First-principles data

Within DFT (r2SCAN), Zn₁₆AuDy₂ (R3m) is found to have a modulus of rigidity of 56 GPa and a Young's modulus of 141 GPa.

Within r²SCAN+rVV10, AlZnPS (Pmn2₁) is found to have a mean atomic volume of 20 Å3/atom.

Within r²SCAN+rVV10, WBa₁₅P₄₈ (P1) is found to have a crystal density of 3.91 g/cm3, a decomposition energy (negative if stable) of 85 meV atom⁻¹ and a crystal binding energy relative to isolated atoms of 4.05 eV per atom.

Within r²SCAN+rVV10, Cs3In2I7 (C2/m) is found to have a net spin moment of 0.0 Bohr magnetons per atom.

Within r²SCAN+D4, the (10-13) surface of AlGeTe3 (P-31m) is found to have a surface energy γ of 0.2 J/m².

Within DFT (r2SCAN), Mo₂LaSbO₉ (C2/c) is found to have a crystal density of 4.45 g/cm3, a decomposition energy (negative if stable) of -5 meV atom⁻¹ and a crystal binding energy relative to isolated atoms of 5.72 eV per atom.

Li4Ni3Sn3Sb2O16 (Cm) was studied in r²SCAN+U, where its modulus of rigidity equals 73 GPa and its Young's modulus equals 185 GPa.

AlNi₂Nd₂ (Immm) was studied in DFT (r2SCAN), where its mean atomic volume equals 20 Å3/atom.

Na2Hf3Te6 (C2/m) was studied in r²SCAN+rVV10, where its crystal density equals 6.97 g/cm3, its decomposition energy (negative if stable) equals 9 meV atom⁻¹, its crystal binding energy relative to isolated atoms equals 4.40 eV per atom and its D(E_F) equals 0.38 per eV per atom.

Alᵢ in alpha-GaN was studied in r²SCAN, against HSE06's band edges, where its depth of the defect's deepest level from the nearer band edge equals 0.66 eV.

Within r²SCAN+rVV10, half-Heusler SnNiZr (F4̄3m) is found to have a formation energy from the elements of -0.8 eV per atom.

Pb₃Te₂Se (P3̄m1) was studied in hybrid DFT (HSE06), where its computed smallest direct gap equals 1.01 eV and its computed band-gap energy (incl. SOC) equals 0.19 eV.

Y5InSe4 (I4/m) was studied in r²SCAN+rVV10, where its mean atomic volume equals 25 Å3/atom.

Within DFT (r2SCAN), CoFeTc₂ (F4̄3m) (spin polarization neglected) is found to have a mean atomic volume of 12 Å3/atom.

Within DD-RSH-CAM with spin-orbit coupling, Ag2SiSe3 (Cmc21) is found to have a computed DD-RSH-CAM minimum direct gap minus fundamental gap of 0.25 eV.

Within DFT (r2SCAN), CaCd3O4 (Cmmm) is found to have a formation energy from the elements of -1.8 eV per atom.

Within r²SCAN+rVV10, the (110) surface of HfRh3C (Pm-3m) is found to have a work function φ of 4.5 eV.

Y5V2O12 (P-1) was studied in r²SCAN+U, where its mean atomic volume equals 13 Å3/atom.

Neutral V(Ag) in AgYTe₂ (P4̄2₁m) was studied in r²SCAN+rVV10, where its change in total cell magnetization due to one vacancy equals 0.00 μ_B.

GeAs₄Se₈ (F4̄3m) was studied in r²SCAN+rVV10, where its crystal density equals 5.05 g/cm3, its decomposition energy (negative if stable) equals 47 meV atom⁻¹ and its crystal binding energy relative to isolated atoms equals 3.04 eV per atom.

Within DFT (r2SCAN), BiLaCaSrO₆(113̄) (Pc) is found to have a surface energy γ of 1.1 J/m².

Bi₄Te₅S (Cm) was studied in hybrid DFT (HSE06), where its computed smallest direct gap equals 0.85 eV.

Neutral V(Te) in BiLuTe₃ (R3̄m) was studied in r²SCAN+rVV10, where its change in total cell magnetization due to one vacancy equals 0.00 μ_B.

Within DFT (r2SCAN), B in dilute solid solution in VTiC₂ (R3̄m) is found to have a C-site substitutional solution enthalpy of B of 0.55 eV, a solution energy of B on the C site at saturation of 1.24 eV and a ΔV per B-for-C substitution of 1.8 Å^3.